Simulation summary

[DFT-HSE06] quartz (SiO₂) [P3₂21, no. 154], Tc replacing Si (Tc_Si), charge +2, spin 1/2, about C2 symmetry, nucleus: Si with 4 O at 1.58 to 1.74 Å, 3.28 Å from the atom with the most spin, mean of 2 alike: spin density integrated over the atom's Voronoi cell = 0.002 electrons, site-projected net spin of p character (PAW sphere) = 0.001 electrons, d-projected spin magnetization within the atom's PAW sphere = 0.001 electrons
[r2SCAN+rVV10] Mo(110) (clean surface), reaction WF6 → WF5* + F*, 1.12 nm² supercell (remark: this method missed its lab check on barriers; a higher saddle may lie on the way; a lower path may exist): ETS − E(separated reactants) = -2.17 eV
[a mean-field microkinetic model on RPBE//rev-vdW-DF2 (worse than guessing on published processes)] thermal ALD of Al3Sc on Al/Sc-terminated Al3Sc(111) from Sc(MeCp)3, then Al(CH3)2Cl, then H2, doses: 10 Pa for 2 s then 100 Pa for 10 s then 100 Pa for 10 s, with 5 s purges (remark: this model missed its lab check; growth from the precursor alone may be false; the precursor already loosens a ligand as it lands; the model has no sink for the precursor's carbon, so any that stays limits growth; no growth of Al3Sc, with solid C favoured; that may be false, as this functional puts deposition too far uphill; the co-reactant alone keeps depositing its own metal): net Al loading per cycle at T = 300 °C = -0.19 atoms/nm², net Sc loading per cycle at T = 300 °C = -0.064 atoms/nm²
[HSE06 on r2SCAN geometries] non-crystalline In–Ga–Zn oxide with [In]:[Ga]:[Zn] = 5:1:6, O atom (bonded to 1 In and 3 Zn; 3.57 Å from the defect) at an O vacancy holding two H (charge +2; as one H on metal and a hydroxyl; the missing O was bonded to 2 In and 1 Ga; nearest metals Ga at 1.7 Å, In at 2.1 Å, Zn at 3.2 Å, In at 3.3 Å and Zn at 3.4 Å) (remark: such values missed their lab check; a learned potential made the glass): ¹⁷O quadrupole coupling C_Q (eQV_zz/h) = 1.91 MHz
[r2SCAN ΔSCF on r2SCAN+rVV10 geometries] bare (001) surface of monoclinic HfO₂, surface Hf atom (bonded to 5 O, and to Cl of the adsorbate; 0.9 Å below the adsorbate-free surface's top heavy atom; one of 2 alike) beside reacted TiCl4 (split into Cl3Ti (on Hf and O) and Cl (on Hf)), adsorbed at an areal density of 0.95/nm² (remark: its lab check passed, but had no case like this; the surface is metastable, as it has a lower form; other products may be lower; less sure for a transition metal in a compound): Hf 4f7/2 chemical shift referenced to the substrate's own Hf 4f7/2 line = -0.16 eV, initial-state component of the Hf 4f7/2 binding energy shift with respect to the substrate line = -0.28 eV, final-state term of ΔEB(Hf 4f7/2) relative to the substrate peak = 0.12 eV
[transition-state theory on HSE06-D3(BJ)//r2SCAN+rVV10 with a ωB97M-V cluster correction] (0001)-oriented β-Si₃N₄ covered by NH₂ and NH species at respective areal densities of 6.0 and 6.0 per nm², etch step (*N)2(*NH)GeF + HCl(g) → (*N)2GeClF···*NH2 (HCl adding across the Ge-N back bond (to *NH); Ge in place of the reacting Si atom), 1.50 nm² surface cell (remark: r2SCAN+rVV10 missed its lab check on barriers; a higher saddle may lie on the way): log10 reaction rate (s⁻¹ per free site, from gas, 1 Torr, 250 °C) = -1.5, log10 reaction rate (s⁻¹ per free site, from gas, 1 Torr, 600 °C) = 0.2
[RPBE on r2SCAN+rVV10 geometries] single Mo atom on freestanding 1T-ZrS₂ monolayer with one S vacancy in the top S layer (remark: the same calculation in r2SCAN+rVV10 missed its lab check; the top is a crossing of two electronic states): transition-state energy for penetration relative to the free atom = -1.39 eV, relative energy of the pass-through transition state (zero: adatom on pristine sheet) = 2.24 eV
[ωB97M-V/SMD//B3LYP-D4 with no outer waters] uncharged aqueous species [MoO(NH₃)(OH)₃(H₂O)], distorted octahedron, spin multiplicity 2: Nα − Nβ on Mo = 0.99
[vdW-DF2] F₂ on clean Rh(111), coverage 1.01 per nm², reacted: split into 2 × F (on Rh), 1 F-F bond opened (remark: the same calculation in r2SCAN+rVV10 missed its lab check): reactive adsorption energy from the gas (negative if exothermic) = -5.28 eV
[transition-state theory on optB88-vdW//r2SCAN+rVV10] amorphous WO3 with 4.1 OH per nm² (a model of tungsten's native oxide), reaction O-[C3H9Si]* + Hf(NMe2)4 → O-Hf(NMe2)3* + [C3H9Si]NMe2 (Hf(NMe2)4 = tetrakis(dimethylamido)hafnium) at a full inhibitor layer of (dimethylamino)trimethylsilane (bound by SiMe3(NMe2) + H* → SiC3H9* + C2H7N; 2.7 per nm²), less one molecule per cell,, 1.46 nm² cell, gas at 10 Pa (remark: not checked against measurements; from a constrained structure, not a true saddle; one patch of a glass that a learned potential made; the constraint may raise the top; with estimated vibrations): log10(net TOF / s⁻¹) at 150 °C, without competing reactions = -25.3, log10(net TOF / s⁻¹) at 250 °C, without competing reactions = -21.6, log10(net TOF / s⁻¹) at 350 °C, without competing reactions = -19.0
[DFT-PBEsol] clean Si(111)-2×2 with adatoms, band of the Si-P stretch of PH2 bonded to Si (mixed with the motion of the slab's own bonds; one mode per cell) at the reacting site after the step PH3(g) → PH2* + H* (at an adatom and the nearest rest atom (bare Si and bare Si)), cell area 1.5 nm² (remark: the product may have lower forms): wave number (harmonic) = 453 cm⁻¹
[HSE06 on r2SCAN+rVV10 geometries] M-phase (P21/c) Hf₀.₅Zr₀.₅O₂ (010) film with 6 layers of metal ions and vacuum on both sides, Hf and Zr occupying alternate planes, -3% equibiaxial strain, adsorbate-free (remark: not checked against measurements; the k-mesh can miss a band edge): E_vac − E_CBM(bulk) at the surface with the higher vacuum level = 3.62 eV, electron affinity from the bulk CBM at the surface with the lower vacuum level = 3.58 eV